[vdW-DF-C09] GeIr3La4 in Pmm2, no. 25, 6 GPa: density of states N(E) averaged over approximately EF ± 0.2 eV = 0.543 states/eV per atom